DFT results

pristine tungsten (110) substrate, surface W atom (bonded to 10 W, and to Ga and C of the adsorbate; 0.1 Å above the adsorbate-free surface's top heavy atom) beside the adsorbed product of the step GaMe3 → GaMe2* + Me*, surface coverage 0.88 nm⁻² | r²SCAN+rVV10 (remark: the product may have lower forms) | length of the shortest tungsten–tungsten bond 2.70 Å | length of the longest tungsten–tungsten bond 3.25 Å | surface–adsorbate W–Ga bond length 2.61 Å | surface–adsorbate W–C bond length 2.64 Å